Computed values

We ran evGW@r²SCAN on a neutral Te vacancy (site 4 of 5) in Zn8SeTe7 (Cm) (32-atom cell) and found that its calculated maximum gap around the Fermi energy is 2.087 eV and its calculated gap between the highest occupied and lowest unoccupied levels is 2.087 eV. When neutral antisite Sb on the S sublattice (next to 1 Cu and 1 S) in Cu2Ba3Rb2Sb2S10 (C2/m) (38-atom simulation cell) is calculated with vdW-DF-cx, the calculated maximum gap around the Fermi energy is 0.704 eV and the calculated gap between the highest occupied and lowest unoccupied levels is 0.092 eV. When S substituting for Se in α-GeSe (Pnma) (1 in 16) is calculated with CAM-B3LYP, the calculated maximum gap around the Fermi energy is 4.297 eV and the calculated gap between the highest occupied and lowest unoccupied levels is 4.297 eV. When undoped GeSe (orthorhombic, Pnma) is measured, the band gap is 1.1 eV (indirect). When Bi2Si3O9 (P63/m) is calculated with hybrid DFT (HSE06), the calculated maximum gap around the Fermi energy is 5.099 eV and the calculated gap between the highest occupied and lowest unoccupied levels is 5.099 eV. When Cd4Zn3S5Te2 (R3m) is calculated with HISS+SOC, the calculated maximum gap around the Fermi energy is 0.442 eV and the calculated gap between the highest occupied and lowest unoccupied levels is 0.442 eV. We ran HISS on CaC2N2S2 (P-1) and found that its calculated maximum gap around the Fermi energy is 5.204 eV and its calculated gap between the highest occupied and lowest unoccupied levels is 5.204 eV. We ran HISS on the neutral S vacancy (next to 2 Mo and 1 W) in a sheet of zirconium tungsten molybdenum sulfide ZrWMoS6 (27-atom simulation cell) (remark: doubtful) and found that its calculated maximum gap around the Fermi energy is 0.567 eV. We ran AM05 on the barium uranium oxide BaUO4 (Pbcm) and found that its calculated maximum gap around the Fermi energy is 2.197 eV and its calculated gap between the highest occupied and lowest unoccupied levels is 2.197 eV. We ran DFT-PBEsol on neutral antisite Sr on the Pb sublattice in strontium lead telluride SrPb2Te3 (P-3m1) (24-atom simulation cell) and found that its calculated maximum gap around the Fermi energy is 1.356 eV and its calculated gap between the highest occupied and lowest unoccupied levels is 1.356 eV. We ran hybrid DFT (HSE06) on SnCaP2O8 (C2/m) and found that its calculated maximum gap around the Fermi energy is 5.528 eV and its calculated gap between the highest occupied and lowest unoccupied levels is 5.528 eV. We ran r²SCANh on a Ge dopant on a P site (site 3 of 10) in BaSi7P10 (P1) (site fraction 1/20) and found that its calculated maximum gap around the Fermi energy is 0.956 eV, its calculated gap between the highest occupied and lowest unoccupied levels is 0.956 eV, its M_tot per cell is 1 Bohr magnetons and its highest spin magnetic moment among all atomic sites is 0.299 Bohr magnetons. We ran hybrid DFT (HSE06) on Rb2RhF6 (P-3m1) (remark: doubtful) and found that its calculated maximum gap around the Fermi energy is 2.260 eV.